Calculations on a sheet of VSnSe4 (space group P2/m) (2 layers) with PBE+D3(BJ) yield a cleavage energy of 0.48 J/m2.
With PET-OMAD-S (machine-learned potential), we obtain for Cu3Au-type NbIr3 an energy of formation of -0.60 eV/atom.
With PBE, we obtain for a neutral Al vacancy (next to 4 N) in Ga2Al2N3As (space group Cm) (32-atom host supercell) a mean outward shift of the defect site's first shell of neighbours of 0.458 Å and a largest shift of a host atom of 0.879 Å.
With HSEsol, we obtain for a freestanding sheet of TiCrS4 (space group P2/m) (layer count 2) a net moment of 0.38 μB/atom.
With LAK, we obtain for a neutral Te vacancy in α-GeTe (space group R3m) (+1% biaxial (0001) strain, 32-atom supercell, Te-rich conditions) (remark: doubtful: it includes the strain energy of another functional's geometry) a defect formation energy of 1.22 eV.
Calculations on Zr5CN4 (space group I4/mmm) with PBE (remark: without LO-TO splitting) yield a top optical phonon of 541 cm-1.
Calculations on the (11-20) surface of AlB3P2As2 (space group R3m) (3.4 Å film) with PBE+D3(BJ) yield a calculated band gap of 1.46 eV.
With PBE, we obtain for a substitutional Ge impurity at the Ga site in InGaO3 (space group P6_3/mmc) (1 out of 6) a lattice constant a of 3.388 Å, a lattice constant c of 12.21 Å, a mean distance from the doped site to its 5 nearest neighbours of 1.900 Å and a change in volume per atom of 1.095 %.